First-principles data

At the DFT (r2SCAN) level, the (001) surface of Y2Pd3Au4 [Cmcm] shows a surface energy of 1.2 J/m².